First-principles data

| compound | case | method | minimum Hirshfeld fragment spin population ρs among the NMe₂ ligands | maximum spin population on an individual dimethylamide ligand from Hirshfeld analysis |
|---|---|---|---|---|
| gaseous Ti(vinyl)(NMe2)3⁻ | doublet, anion of: tris(dimethylamido)(vinyl)titanium | ωB97X-D3(BJ) | 0.02 | 0.03 |